First-principles data

Lanthanum on the hafnium site next to an interstitial lithium atom in monoclinic HfO₂ (charge 0, atom: Li with 4 O at 1.82 to 1.99 Å and 4 Hf at 2.50 to 2.82 Å, part of the defect) was studied in PBEsol ΔSCF on r2SCAN geometries (remark: such values missed their lab check, which had only other elements), where its core-level Li 1s binding-energy shift (relative to Li on Hf's site at charge -3) equals 0.69 eV.

Within r2SCAN, an O atom (bonded to 2 In and 2 Zn; 3.40 Å from the defect) at an O vacancy holding two H (charge +2; as one H on metal and a hydroxyl; the missing O was bonded to 1 In, 1 Ga and 2 Zn; nearest metals Ga at 1.9 Å, Zn at 2.0 Å, In at 2.6 Å, Ga at 3.3 Å and Zn at 3.5 Å) in amorphous 1:1:4 indium-gallium-zinc oxide (remark: such values missed their lab check; a learned potential made the glass; the structure isn't a minimum in HSE06) is found to have a quadrupole coupling C_Q of ¹⁷O of 2.89 MHz and a field-gradient asymmetry η of 0.23.

Within rev-vdW-DF2, the band of the Mo-Cl stretch of Cl bonded to Mo (mixed with the Ru-O stretch of O bonded to Mo and Ru; one mode per cell) at the reacting site before the step MoO2Cl* → MoO2* + Cl* (earlier: MoO2Cl2 dissociates at its bond to Cl) on bare Ru(0001) (1.0 nm² cell) (remark: not checked against measurements) is found to have an infrared intensity (per cell, field normal to the surface) of 11 km/mol.

An N atom (in C10H24N3W; bonded to C and W, and to 2 Mo of the surface) of reacted W(NtBu)2(NMe2)2 (split into C10H24N3W (on Mo) and C2H6N (on Mo)) on Mo(110) (clean surface) (surface coverage 0.65 nm⁻²) was studied in r2SCAN ΔSCF on r2SCAN+rVV10 geometries (remark: its lab check passed, but had no case like this; other products may be lower), where its core-level N 1s binding energy (from the Fermi level, calibrated to one measured line) equals 397.63 eV.